DFT results

orthorhombic Li2BeSiS4 (space group No. 31) by a switching path (energies and Berry phases in r2SCAN) -> ideal switching field 57.3 MV/cm
rhombohedral caesium germanium chloride by a switching path (energies and Berry phases in r2SCAN+rVV10) -> ideal switching field 7.4 MV/cm
monoclinic Hg3BrF5 (space group No. 8) by a switching path (energies and Berry phases in r2SCAN+D4) -> ideal switching field 39.7 MV/cm
wurtzite CuI (space group P63mc) by a switching path (energies and Berry phases in r2SCAN+rVV10) -> ideal switching field 33.9 MV/cm